Simulation summary

Crystal, System, Theory, Result
the reactant complex of the gas-phase abstraction RhH(CO)4 + Cl → Rh(CO)4 + HCl, doublet, ωB97X-D3(BJ), Rh–H distance (bond broken in the reaction) 1.56 Å; Rh-H MBO (bond broken on reaction) 0.88; d(Cl–H) for the bond formed by the reaction 2.78 Å; Mayer bond order (MBO) of the Cl–H bond created during the reaction 0.03
gas-phase proton-transfer reaction RhH(PF3)4 + HCl → RhCl(PF3)4 + H2, -, ωB97X-D3(BJ), distance between the Rh and H atoms of the reacting bond in the first reactant 1.59 Å; MBO of the reacting Rh–H bond in reactant 1 0.77; Hirshfeld partial charge on the Rh atom of the first reactant -0.02 e; reacting H-Cl bond distance in reactant 2 1.28 Å; Mayer bond order of the reacting H-Cl bond in the second reactant 0.99